DFT results

Q: What does WC give for Al₅Zn₃ (#166)?
A: The formation energy per atom is 0.02 eV atom⁻¹.

Q: What does r²SCAN+rVV10 give for the (110) facet of BeSr₃N₂O (#123) (7.9 Å thick film)?
A: The computed minimum direct band gap is 1.236 eV.

Task: estimate the EAM (force field) result for the (100) surface of CoAu8 (I4/mmm) (17.4 Å film) (remark: not the ground state).
Answer: γ_surf 1.18 J/m^2

Task: estimate the r²SCAN result for Co_Ge⁰ in Co₂GeO₄ (#227) (28-atom cell, μ_i = μ_i(pure element)) (remark: doubtful: the run may have ended in a false, metastable or unconverged electronic or spin state).
Answer: formation energy E_f 1.39 eV

Task: estimate the PET-OMat-S (machine-learned potential) result for TiZrHf₂Te₈ (#12) (remark: doubtful: it includes the strain energy of another functional's geometry).
Answer: formation energy per atom -0.81 eV atom⁻¹

Q: What does r²SCAN+SOC give for Cd₄MgTe₅ (#160)?
A: The computed E_gap is 1.12 eV.

Task: estimate the PBEsol result for Mo₃W₂TaC₃ (#8).
Answer: lattice parameter a 10.71 Å, cell length b 3.047 Å and unit-cell parameter c 7.061 Å

Task: estimate the r²SCAN result for V_Sb⁰ in Sc₆Sb₂P (#189) (27-atom cell, μ_i = μ_i(pure element)).
Answer: formation energy E_f 3.97 eV